Computed values

| Formula | Symmetry | Case | Method | Remark | Result |
|---|---|---|---|---|---|
| MgCu5 | P6/mmm | - | HSE12s | - | electronic density of states near the Fermi level (within about 0.4 eV) 0.263 states/eV per atom |
| (100) Ga2Rh2Sr surface | P4/nmm, no. 129 | t_film = 6.5 Å | HSE06 hybrid DFT | - | calculated bandgap 0.00 eV |
| (11-20) Ge4NiPd2 surface | R-3m, no. 166 | t_film = 7.7 Å | HSE06 hybrid DFT | doubtful: it includes the strain energy of another functional's geometry | surface formation energy 0.97 J/m² |
| silicon(IV) sulfide | - | two-dimensional structure | r2SCAN meta-GGA | - | a-axis lattice constant 3.288 Å; thickness excluding van der Waals radii 2.622 Å |
| Ba2Br2FH | P-4m2, no. 115 | point defect Se_Br, 1/8 substitution | r2SCAN meta-GGA | - | a-axis lattice constant 4.535 Å; c lattice constant 7.424 Å; avg. dopant–NN distance (9 neighbors) 3.355 Å; volume change per atom 0.320 % |
| half-Heusler TiPtGe | F-43m | Mo substituting for Ti, 1 in 8 | r2SCAN+D3(BJ)-ATM | - | calculated width of the largest electronic gap close to E_F 0.426 eV; calculated HOMO-LUMO gap 0.235 eV |
| (100) AsBa2BiHg surface | Cmc2_1, no. 36 | t_film = 4.8 Å | DFT (PBEsol) | - | calculated bandgap 0.66 eV |
| InGa3Te3S | P3m1 | neutral Ga vacancy (site 2 of 3), 32-atom cell, from the pure elements | MACE-MPA-0+D3(BJ) (machine-learned potential) | doubtful | energy of formation 1.80 eV |